{"compound": "TiZrVS6", "space_group": "#156", "system": "in the unit cell of HfZrVS6", "method": "rev-vdW-DF2", "⟨dNN⟩ [Å]": 2.475, "mean distance between the titanium site and the 6 closest atoms [Å]": 2.455}
{"compound": "SrMg2Au2Pb2", "space_group": "R-3m", "system": "on the lattice of SrMg2Au2Sn2", "method": "r2SCAN meta-GGA", "⟨dNN⟩ [Å]": 2.890, "mean distance between the lead site and the 10 closest atoms [Å]": 3.141}
{"compound": "Al4NAsSb2", "space_group": "#156", "system": "in the unit cell of Ga4NAsSb2", "method": "r2SCAN meta-GGA", "⟨dNN⟩ [Å]": 2.324, "mean radius of the first coordination shell around the aluminum site [Å]": 2.421}
{"compound": "RuO2", "space_group": "#136", "system": "sheared by +6.75% between the [100] and [001] axes", "method": "r2SCAN meta-GGA", "⟨dNN⟩ [Å]": 1.938, "d_min(O–first shell) [Å]": 1.938, "first-shell O bond distance (max.) [Å]": 2.006}
{"compound": "LaZrPd6", "space_group": "#123", "system": "uniaxially strained by +1.5% along [100], zero transverse strain", "method": "r2SCAN meta-GGA", "⟨dNN⟩ [Å]": 2.834, "d_min(Zr–first shell) [Å]": 2.802, "first-shell Zr bond distance (max.) [Å]": 2.919}
{"compound": "Ta4Ni", "space_group": "#87", "system": "in the unit cell of Ta4Rh", "method": "r2SCAN meta-GGA", "⟨dNN⟩ [Å]": 2.775, "mean distance between the nickel site and the 8 closest atoms [Å]": 2.775}
{"compound": "HfIrSi", "space_group": "#189", "system": "in the unit cell of TiIrSi", "method": "r2SCAN meta-GGA", "⟨dNN⟩ [Å]": 2.498, "mean distance between the hafnium site and the 15 closest atoms [Å]": 2.930}
{"compound": "Sn3Cu2AgS8", "space_group": "#166", "system": "in the unit cell of Ti3Cu2AgS8", "method": "r2SCAN meta-GGA", "⟨dNN⟩ [Å]": 2.285, "mean distance between the tin site and the 6 closest atoms [Å]": 2.508}